First-principles data

crystal	space group	system	theory	remark	result	experiment
monoclinic ordered Mg0.75Zn0.25O	#15	neutral magnesium monovacancy (site 1 of 2), 32-atom cell	DSH	doubtful: the run may have ended in a false, metastable or unconverged electronic or spin state	calculated max. energy gap near E_F 4.215 eV; calculated E_LUMO − E_HOMO 0.000 eV; maximum local spin moment 0.573 Bohr magnetons	-
magnesium metasilicate post-perovskite	-	substitutional tin on the magnesium site, 1 in 6	r2SCAN	-	calculated max. energy gap near E_F 2.868 eV; calculated E_LUMO − E_HOMO 2.868 eV	undoped MgSiO3 (enstatite, Pbca): band gap 8.8 eV (300 K, normal-incidence specular reflectance)
tetragonal ordered In0.25Ga0.5Al0.25Sb	#121	-	HSE06	-	calculated max. energy gap near E_F 0.878 eV; calculated E_LUMO − E_HOMO 0.878 eV	-
monoclinic AgTl3Te2	#14	neutral antisite thallium on the silver sublattice, 24-atom cell	HSE06	-	calculated max. energy gap near E_F 0.704 eV; calculated E_LUMO − E_HOMO 0.704 eV	-
trigonal ordered Ga0.875Al0.125Te0.125Se0.875	#156	neutral antisite tellurium on the selenium sublattice (site 7 of 7), 48-atom cell	HSE06+D3(BJ)	-	calculated max. energy gap near E_F 1.427 eV; calculated E_LUMO − E_HOMO 1.427 eV	-
monoclinic La4YLuO9	#8	neutral oxygen monovacancy (next to 2 La and 2 Lu), 30-atom cell	r2SCAN	-	calculated max. energy gap near E_F 3.106 eV; calculated E_LUMO − E_HOMO 0.929 eV	-
stannite Cu2HgGeS4	#121	-	HSE06	-	calculated max. energy gap near E_F 1.209 eV; calculated E_LUMO − E_HOMO 1.209 eV	Cu2HgGeS4 (high-temperature orthorhombic, Pmn21): band gap 1.6 eV
triclinic NbSe2ICl	#2	substitutional sulfur on the chlorine site, 1 in 6	DD-r²SCANH	-	calculated max. energy gap near E_F 1.515 eV; calculated E_LUMO − E_HOMO 1.515 eV; total spin magnetic moment of the cell 1 Bohr magnetons; maximum local spin moment 0.613 Bohr magnetons	-
Rb4KH5	R-3m	-	r²SCAN+D3(BJ)	-	calculated max. energy gap near E_F 3.377 eV; calculated E_LUMO − E_HOMO 3.377 eV	-
HFeO2	P1	neutral O interstitial, 32-atom cell	HSE06	-	calculated max. energy gap near E_F 3.335 eV; calculated E_LUMO − E_HOMO 3.335 eV; total spin magnetic moment of the cell 0.000 Bohr magnetons; maximum local spin moment 4.110 Bohr magnetons	-
orthorhombic In6GaN7	#44	neutral oxygen in an interstitial position, 28-atom cell	HSE06	-	calculated max. energy gap near E_F 0.697 eV; calculated E_LUMO − E_HOMO 0.697 eV	-
tetragonal SnGeSi4	#119	-	DD-r²SCANH	-	calculated max. energy gap near E_F 0.774 eV; calculated E_LUMO − E_HOMO 0.774 eV	-